DFT results

crystal, case, functional, remark, average mass-only phonon-defect scattering rate at 2 THz [ns⁻¹], average mass-only phonon-defect scattering rate at 3 THz [ns⁻¹], average mass-only phonon-defect scattering rate at 4 THz [ns⁻¹], average mass-only phonon-defect scattering rate at 6 THz [ns⁻¹], average mass-only phonon-defect scattering rate at 8 THz [ns⁻¹], average mass-only phonon-defect scattering rate at 12 THz [ns⁻¹]
4H-silicon carbide, "La_Si, 1×10²⁰ cm⁻³ defects of charge -1 on quasi-cubic Si sites of the 4H lattice, ignoring scattering by free carriers", r²SCAN + T-matrix and Boltzmann transport, this method missed its lab check on dopants that give free carriers, 1.5, 13, 120, 240, 70, 65